First-principles data

| Formula | Symmetry | Case | Theory | Remark | Result |
|---|---|---|---|---|---|
| CdHgSeTe | Pmm2, orthorhombic | -2% biaxial strain in the (001) plane | PBEsol+SOC | - | energy relative to the unstrained cell 3.476 meV/atom; mean in-plane stress, positive in tension -0.862 GPa |
| ordered ZnS0.5Te0.5 | P3m1, trigonal | +3.38% shear strain between [1-100] and [11-20] | PET-OMAD-S (machine-learned potential) | - | energy relative to the unstrained cell 2.194 meV/atom; shear stress 0.878 GPa |
| GeSe (germanium monoselenide) | - | 2D sheet, +1.5% biaxial strain in its plane | DFT (LDA) | - | energy relative to the unstrained cell 3.802 meV/atom; mean in-plane stress, positive in tension 1.043 N/m |
| Ga6AsN5 | P31m, trigonal | +2.4% biaxial strain in the (0001) plane | DFT-PBEsol | - | energy relative to the unstrained cell 14.66 meV/atom; mean in-plane stress, positive in tension 7.387 GPa |
| EuPbS2 | R-3m | -3% biaxial strain in the (0001) plane | SevenNet-l3i5 (machine-learned potential) | - | energy relative to the unstrained cell 11.59 meV/atom; mean in-plane stress, positive in tension -2.383 GPa |
| In3PAs2 | P3m1, trigonal | -1.5% biaxial strain in the (0001) plane | DFT-PBE | - | energy relative to the unstrained cell 5.176 meV/atom; mean in-plane stress, positive in tension -1.795 GPa |
| GaSe (gallium(II) selenide) | - | 2D sheet, -0.8% uniaxial strain along a shortest lattice vector | DFT-PBEsol | - | energy relative to the unstrained cell 0.532 meV/atom; uniaxial stress, positive in tension -0.585 N/m |
| Co2Ni5 | Immm, orthorhombic | +2% uniaxial strain along [100] | MEAM (force field) | - | energy relative to the unstrained cell 3.112 meV/atom; uniaxial stress, positive in tension 4.412 GPa |
| TiVO4 | I41md | +2.25% biaxial strain in the (001) plane | MACE-MPA-0 (machine-learned potential) | - | energy relative to the unstrained cell 6.029 meV/atom; mean in-plane stress, positive in tension 4.502 GPa |
| Al3GaP4 | P-43m | +1.5% uniaxial strain along [001], other dimensions held | PET-OMat-S (machine-learned potential) | - | energy relative to the unstrained cell 1.900 meV/atom; uniaxial stress, positive in tension 1.895 GPa |
| BaSrHfTiO6 | Pmmm | -2% biaxial strain in the (100) plane | DFT-PBEsol | - | energy relative to the unstrained cell 13.63 meV/atom; mean in-plane stress, positive in tension -8.699 GPa |
| YSc4Al2N7 | I4mm | -2.4% biaxial strain in the (100) plane | DFT-PBE | - | energy relative to the unstrained cell 18.20 meV/atom; mean in-plane stress, positive in tension -11.00 GPa |
| CrVO4 | I41md | +1.5% shear strain between [100] and [001] | SevenNet-0 (machine-learned potential) | - | energy relative to the unstrained cell 0.154 meV/atom; shear stress 1.394 GPa |
| InGa3O6 | R3 | +1.5% biaxial strain in the (0001) plane | CHGNet 0.3.0 (machine-learned potential) | - | energy relative to the unstrained cell 4.835 meV/atom; mean in-plane stress, positive in tension 4.628 GPa |
| BiInSb4Te9 | - | 2D sheet, +0.8% biaxial strain in its plane | PET-MAD-S 1.6 (machine-learned potential) | - | energy relative to the unstrained cell 0.882 meV/atom; mean in-plane stress, positive in tension 0.548 N/m |
| MnNi3 | Pm-3m, cubic | +0.8% biaxial strain in the (110) plane | MEAM (force field) | - | energy relative to the unstrained cell 1.348 meV/atom; mean in-plane stress, positive in tension 2.374 GPa |
| HfSi3O8 | C2, monoclinic | +1.6% uniaxial strain along [001] | DFT-PBE | - | energy relative to the unstrained cell 0.318 meV/atom; uniaxial stress, positive in tension 0.584 GPa |
| InGa2PSb2 | Imm2, orthorhombic | +1.6% uniaxial strain along [100] | DFT-PBEsol | - | energy relative to the unstrained cell 1.632 meV/atom; uniaxial stress, positive in tension 1.228 GPa |
| ordered InP0.2As0.8 | I-4, tetragonal | -1% uniaxial strain along [100] | PET-MAD-S 1.6+D3(BJ) (machine-learned potential) | - | energy relative to the unstrained cell 0.368 meV/atom; uniaxial stress, positive in tension -0.458 GPa |
| Fe5Co2PdNi2 | P4/mmm, tetragonal | +0.75% uniaxial strain along [001] | EAM (force field) | doubtful: it relaxed to a cell whose proportions differ from the given one's by over 8% | energy relative to the unstrained cell 0.075 meV/atom; uniaxial stress, positive in tension 0.262 GPa |
| monoclinic barium bismuth oxide | C2/m, monoclinic | -2.4% biaxial strain in the (010) plane | DFT-r2SCAN | - | energy relative to the unstrained cell 14.77 meV/atom; mean in-plane stress, positive in tension -5.913 GPa |
| wurtzite indium(III) phosphide | P63mc, hexagonal | +4.5% uniaxial strain along [0001], other dimensions held | revPBE | - | energy relative to the unstrained cell 18.25 meV/atom; uniaxial stress, positive in tension 4.521 GPa |
| Ba2ZrTiO6 | P4/mmm, tetragonal | +1.6% uniaxial strain along [001] | rigid-ion Morse (force field) | - | energy relative to the unstrained cell 2.611 meV/atom; uniaxial stress, positive in tension 3.701 GPa |
| high quartz (silicon dioxide) | - | +1% uniaxial strain along [0001] | DFT-r2SCAN | - | energy relative to the unstrained cell 0.427 meV/atom; uniaxial stress, positive in tension 1.079 GPa |